gaseous SnH(OH)3, name: hydridotrihydroxotin by G0W0@ωB97X-D3(BJ)//ωB97X-D3(BJ) => BE of occupied level 1 (levels counted from the highest, degeneracies grouped) 11.6 eV
gaseous Se(NHMe)(NEtMe), name: (ethylmethylamido)(methylamido)selenium by G0W0@ωB97X-D3(BJ)//ωB97X-D3(BJ) => BE of occupied level 1 (levels counted from the highest, degeneracies grouped) 8.4 eV, BE of occupied level 2 (levels counted from the highest, degeneracies grouped) 8.7 eV, BE of occupied level 3 (levels counted from the highest, degeneracies grouped) 9.8 eV, BE of occupied level 4 (levels counted from the highest, degeneracies grouped) 11.5 eV, BE of occupied level 5 (levels counted from the highest, degeneracies grouped) 12.7 eV, BE of occupied level 6 (levels counted from the highest, degeneracies grouped) 13.1 eV
gaseous Si(nPr)(OMe), name: methoxo(propyl)silicon by G0W0@ωB97X-D3(BJ)//ωB97X-D3(BJ) => BE of occupied level 1 (levels counted from the highest, degeneracies grouped) 8.3 eV, BE of occupied level 2 (levels counted from the highest, degeneracies grouped) 11.4 eV, BE of occupied level 3 (levels counted from the highest, degeneracies grouped) 11.5 eV, BE of occupied level 4 (levels counted from the highest, degeneracies grouped) 12.2 eV, BE of occupied level 5 (levels counted from the highest, degeneracies grouped) 12.2 eV, BE of occupied level 6 (levels counted from the highest, degeneracies grouped) 12.7 eV
gaseous GeCl4(NMe3), name: tetrachloro(trimethylamine)germanium by G0W0@ωB97X-D3(BJ)//ωB97X-D3(BJ) => BE of occupied level 1 (levels counted from the highest, degeneracies grouped) 10.7 eV, BE of occupied level 2 (levels counted from the highest, degeneracies grouped) 10.8 eV, BE of occupied level 3 (levels counted from the highest, degeneracies grouped) 11.3 eV, BE of occupied level 4 (levels counted from the highest, degeneracies grouped) 11.7 eV, BE of occupied level 5 (levels counted from the highest, degeneracies grouped) 12.1 eV, BE of occupied level 6 (levels counted from the highest, degeneracies grouped) 13.4 eV
gaseous CoI3, name: cobalt triiodide by G0W0@ωB97X-D3(BJ)//ωB97X-D3(BJ) (remark: not checked against measurements) => BE of occupied level 1 (levels counted from the highest, degeneracies grouped) 9.1 eV, BE of occupied level 2 (levels counted from the highest, degeneracies grouped) 9.7 eV, BE of occupied level 3 (levels counted from the highest, degeneracies grouped) 9.9 eV, BE of occupied level 4 (levels counted from the highest, degeneracies grouped) 10.1 eV, BE of occupied level 5 (levels counted from the highest, degeneracies grouped) 10.1 eV, BE of occupied level 6 (levels counted from the highest, degeneracies grouped) 10.3 eV
gaseous TiO(OH)2, name: dihydroxooxotitanium by G0W0@ωB97X-D3(BJ)//ωB97X-D3(BJ) (remark: not checked against measurements) => BE of occupied level 1 (levels counted from the highest, degeneracies grouped) 11.9 eV, BE of occupied level 2 (levels counted from the highest, degeneracies grouped) 11.9 eV, BE of occupied level 3 (levels counted from the highest, degeneracies grouped) 11.9 eV, BE of occupied level 4 (levels counted from the highest, degeneracies grouped) 12.5 eV, BE of occupied level 5 (levels counted from the highest, degeneracies grouped) 13.2 eV, BE of occupied level 6 (levels counted from the highest, degeneracies grouped) 16.9 eV
gaseous SeMe(tBu), name: (tert-butyl)(methyl)selenium by G0W0@ωB97X-D3(BJ)//ωB97X-D3(BJ) => BE of occupied level 1 (levels counted from the highest, degeneracies grouped) 8.1 eV, BE of occupied level 2 (levels counted from the highest, degeneracies grouped) 10.2 eV, BE of occupied level 3 (levels counted from the highest, degeneracies grouped) 11.4 eV, BE of occupied level 4 (levels counted from the highest, degeneracies grouped) 12.2 eV, BE of occupied level 5 (levels counted from the highest, degeneracies grouped) 13.3 eV, BE of occupied level 6 (levels counted from the highest, degeneracies grouped) 13.8 eV
gaseous GaMe2(OSiH3), name: dimethyl(siloxo)gallium by G0W0@ωB97X-D3(BJ)//ωB97X-D3(BJ) => BE of occupied level 1 (levels counted from the highest, degeneracies grouped) 10.2 eV
gaseous BH2(NMe3), name: dihydrido(trimethylamine)boron by G0W0@ωB97X-D3(BJ)//ωB97X-D3(BJ) (remark: not checked against measurements) => BE of occupied level 1 (levels counted from the highest, degeneracies grouped) 5.8 eV, BE of occupied level 2 (levels counted from the highest, degeneracies grouped) 10.8 eV, BE of occupied level 3 (levels counted from the highest, degeneracies grouped) 11.1 eV, BE of occupied level 4 (levels counted from the highest, degeneracies grouped) 11.8 eV, BE of occupied level 5 (levels counted from the highest, degeneracies grouped) 12.0 eV, BE of occupied level 6 (levels counted from the highest, degeneracies grouped) 13.9 eV
gaseous Co(EtCp), name: (ethylcyclopentadienyl)cobalt by G0W0@ωB97X-D3(BJ)//ωB97X-D3(BJ) (remark: not checked against measurements) => BE of occupied level 1 (levels counted from the highest, degeneracies grouped) 6.5 eV, BE of occupied level 2 (levels counted from the highest, degeneracies grouped) 7.1 eV, BE of occupied level 3 (levels counted from the highest, degeneracies grouped) 7.5 eV, BE of occupied level 4 (levels counted from the highest, degeneracies grouped) 8.1 eV, BE of occupied level 5 (levels counted from the highest, degeneracies grouped) 8.2 eV, BE of occupied level 6 (levels counted from the highest, degeneracies grouped) 8.5 eV
gaseous Cu(nacnac)(C2H4), name: (N,N'-dimethyl-2,4-pentanediiminato)(ethylene)copper by G0W0@ωB97X-D3(BJ)//ωB97X-D3(BJ) (remark: not checked against measurements) => BE of occupied level 1 (levels counted from the highest, degeneracies grouped) 6.7 eV, BE of occupied level 2 (levels counted from the highest, degeneracies grouped) 7.9 eV, BE of occupied level 3 (levels counted from the highest, degeneracies grouped) 8.9 eV, BE of occupied level 4 (levels counted from the highest, degeneracies grouped) 8.9 eV, BE of occupied level 5 (levels counted from the highest, degeneracies grouped) 9.1 eV, BE of occupied level 6 (levels counted from the highest, degeneracies grouped) 9.4 eV
gaseous TaF4(OH), name: tetrafluoro(hydroxo)tantalum by G0W0@ωB97X-D3(BJ)//ωB97X-D3(BJ) (remark: not checked against measurements) => BE of occupied level 1 (levels counted from the highest, degeneracies grouped) 13.9 eV, BE of occupied level 2 (levels counted from the highest, degeneracies grouped) 14.8 eV, BE of occupied level 3 (levels counted from the highest, degeneracies grouped) 15.2 eV, BE of occupied level 4 (levels counted from the highest, degeneracies grouped) 15.6 eV, BE of occupied level 5 (levels counted from the highest, degeneracies grouped) 15.9 eV, BE of occupied level 6 (levels counted from the highest, degeneracies grouped) 16.2 eV
gaseous MoF4Cl2, name: dichlorotetrafluoromolybdenum by G0W0@ωB97X-D3(BJ)//ωB97X-D3(BJ) (remark: not checked against measurements) => BE of occupied level 1 (levels counted from the highest, degeneracies grouped) 12.6 eV, BE of occupied level 2 (levels counted from the highest, degeneracies grouped) 12.7 eV, BE of occupied level 3 (levels counted from the highest, degeneracies grouped) 13.0 eV, BE of occupied level 4 (levels counted from the highest, degeneracies grouped) 15.0 eV, BE of occupied level 5 (levels counted from the highest, degeneracies grouped) 15.7 eV, BE of occupied level 6 (levels counted from the highest, degeneracies grouped) 15.7 eV
gaseous GeCl4(PMe3), name: tetrachloro(trimethylphosphine)germanium by G0W0@ωB97X-D3(BJ)//ωB97X-D3(BJ) => BE of occupied level 1 (levels counted from the highest, degeneracies grouped) 9.8 eV, BE of occupied level 2 (levels counted from the highest, degeneracies grouped) 10.5 eV, BE of occupied level 3 (levels counted from the highest, degeneracies grouped) 11.1 eV, BE of occupied level 4 (levels counted from the highest, degeneracies grouped) 11.4 eV, BE of occupied level 5 (levels counted from the highest, degeneracies grouped) 11.9 eV, BE of occupied level 6 (levels counted from the highest, degeneracies grouped) 13.1 eV
gaseous MnI3, name: manganese triiodide by G0W0@ωB97X-D3(BJ)//ωB97X-D3(BJ) (remark: not checked against measurements; spin-contaminated) => BE of occupied level 1 (levels counted from the highest, degeneracies grouped) 9.2 eV, BE of occupied level 2 (levels counted from the highest, degeneracies grouped) 9.4 eV, BE of occupied level 3 (levels counted from the highest, degeneracies grouped) 9.5 eV, BE of occupied level 4 (levels counted from the highest, degeneracies grouped) 9.7 eV, BE of occupied level 5 (levels counted from the highest, degeneracies grouped) 9.9 eV, BE of occupied level 6 (levels counted from the highest, degeneracies grouped) 10.1 eV
gaseous AlMe(hfac), name: (hexafluoroacetylacetonato)(methyl)aluminium by G0W0@ωB97X-D3(BJ)//ωB97X-D3(BJ) (remark: not checked against measurements) => BE of occupied level 1 (levels counted from the highest, degeneracies grouped) 7.6 eV, BE of occupied level 2 (levels counted from the highest, degeneracies grouped) 10.4 eV, BE of occupied level 3 (levels counted from the highest, degeneracies grouped) 11.0 eV, BE of occupied level 4 (levels counted from the highest, degeneracies grouped) 12.1 eV, BE of occupied level 5 (levels counted from the highest, degeneracies grouped) 12.6 eV, BE of occupied level 6 (levels counted from the highest, degeneracies grouped) 13.4 eV
gaseous AlCl2(OiPr), name: dichloro(isopropoxo)aluminium by G0W0@ωB97X-D3(BJ)//ωB97X-D3(BJ) => BE of occupied level 1 (levels counted from the highest, degeneracies grouped) 11.1 eV
gaseous WF5(NEtMe), name: (ethylmethylamido)pentafluorotungsten by G0W0@ωB97X-D3(BJ)//ωB97X-D3(BJ) (remark: not checked against measurements) => BE of occupied level 1 (levels counted from the highest, degeneracies grouped) 10.4 eV, BE of occupied level 2 (levels counted from the highest, degeneracies grouped) 12.8 eV, BE of occupied level 3 (levels counted from the highest, degeneracies grouped) 13.6 eV, BE of occupied level 4 (levels counted from the highest, degeneracies grouped) 14.1 eV, BE of occupied level 5 (levels counted from the highest, degeneracies grouped) 14.1 eV, BE of occupied level 6 (levels counted from the highest, degeneracies grouped) 14.4 eV
gaseous SbO2, name: antimony dioxide by G0W0@ωB97X-D3(BJ)//ωB97X-D3(BJ) (remark: not checked against measurements) => BE of occupied level 1 (levels counted from the highest, degeneracies grouped) 10.6 eV, BE of occupied level 2 (levels counted from the highest, degeneracies grouped) 11.2 eV, BE of occupied level 3 (levels counted from the highest, degeneracies grouped) 11.7 eV, BE of occupied level 4 (levels counted from the highest, degeneracies grouped) 11.8 eV, BE of occupied level 5 (levels counted from the highest, degeneracies grouped) 12.7 eV, BE of occupied level 6 (levels counted from the highest, degeneracies grouped) 13.3 eV
gaseous P(vinyl)3, name: trivinylphosphine by G0W0@ωB97X-D3(BJ)//ωB97X-D3(BJ) => BE of occupied level 1 (levels counted from the highest, degeneracies grouped) 8.4 eV, BE of occupied level 2 (levels counted from the highest, degeneracies grouped) 9.9 eV, BE of occupied level 3 (levels counted from the highest, degeneracies grouped) 10.5 eV, BE of occupied level 4 (levels counted from the highest, degeneracies grouped) 11.3 eV, BE of occupied level 5 (levels counted from the highest, degeneracies grouped) 11.7 eV, BE of occupied level 6 (levels counted from the highest, degeneracies grouped) 12.1 eV
gaseous SiMe2(OMe), name: methoxodimethylsilicon by G0W0@ωB97X-D3(BJ)//ωB97X-D3(BJ) (remark: not checked against measurements) => BE of occupied level 1 (levels counted from the highest, degeneracies grouped) 7.5 eV, BE of occupied level 2 (levels counted from the highest, degeneracies grouped) 10.6 eV, BE of occupied level 3 (levels counted from the highest, degeneracies grouped) 10.9 eV, BE of occupied level 4 (levels counted from the highest, degeneracies grouped) 11.2 eV, BE of occupied level 5 (levels counted from the highest, degeneracies grouped) 11.6 eV, BE of occupied level 6 (levels counted from the highest, degeneracies grouped) 11.9 eV
gaseous OPh, name: phenoxyl radical by G0W0@ωB97X-D3(BJ)//ωB97X-D3(BJ) (remark: not checked against measurements) => BE of occupied level 1 (levels counted from the highest, degeneracies grouped) 8.8 eV, BE of occupied level 2 (levels counted from the highest, degeneracies grouped) 9.8 eV, BE of occupied level 3 (levels counted from the highest, degeneracies grouped) 10.0 eV, BE of occupied level 4 (levels counted from the highest, degeneracies grouped) 10.2 eV, BE of occupied level 5 (levels counted from the highest, degeneracies grouped) 10.4 eV, BE of occupied level 6 (levels counted from the highest, degeneracies grouped) 11.4 eV
gaseous Ni(OAc)2, name: bis(acetato)nickel by G0W0@ωB97X-D3(BJ)//ωB97X-D3(BJ) (remark: not checked against measurements; a ground state's spin is unsure) => BE of occupied level 1 (levels counted from the highest, degeneracies grouped) 10.4 eV, BE of occupied level 2 (levels counted from the highest, degeneracies grouped) 10.8 eV, BE of occupied level 3 (levels counted from the highest, degeneracies grouped) 10.9 eV, BE of occupied level 4 (levels counted from the highest, degeneracies grouped) 11.3 eV, BE of occupied level 5 (levels counted from the highest, degeneracies grouped) 11.3 eV, BE of occupied level 6 (levels counted from the highest, degeneracies grouped) 11.6 eV
gaseous Ge(OH)3, name: trihydroxogermanium by G0W0@ωB97X-D3(BJ)//ωB97X-D3(BJ) (remark: not checked against measurements) => BE of occupied level 1 (levels counted from the highest, degeneracies grouped) 9.1 eV, BE of occupied level 2 (levels counted from the highest, degeneracies grouped) 11.9 eV, BE of occupied level 3 (levels counted from the highest, degeneracies grouped) 12.2 eV, BE of occupied level 4 (levels counted from the highest, degeneracies grouped) 13.0 eV, BE of occupied level 5 (levels counted from the highest, degeneracies grouped) 13.4 eV, BE of occupied level 6 (levels counted from the highest, degeneracies grouped) 14.1 eV